At the HSEsol level, the (100) face of In2GaSb2As [Imm2] (t_film = 8.8 Å) shows an electron affinity of 3.66 eV.

According to PBE0@PBE, the (10-10) face of Ga5AlN6 [P31m] (t_film = 14.4 Å) has an electron affinity of 3.26 eV.

According to DFT (PBEsol), a slab cut parallel to the (10-10) plane of barium chloride (≈14 Å thick, Cl → Br substitution at the outermost Cl sites) has an electron affinity of 2.55 eV.

As measured, SnO (P4/nmm) has an electron affinity of 3.8 eV (printed film about 4 nm thick, UPS). According to PBE+D3(BJ), a sheet of alpha-SnO [P4/nmm] (3 layers) has an electron affinity of 3.83 eV.

At the r2SCAN meta-GGA level, a 2D sheet of tetradymite Bi2Te2S (number of layers: 1) shows an electron affinity of 4.43 eV.

At the rSCAN level, the (11-20) surface of BiSb [R3m] (13.3 Å film) shows an electron affinity of 4.30 eV.

According to optB86b-vdW, a 2D sheet of BiSbSe2Te has an electron affinity of 5.00 eV.

At the r2SCAN meta-GGA level, the (11-20) face of CdHgTe2 [R3m] (t_film = 9.4 Å) shows an electron affinity of 4.07 eV.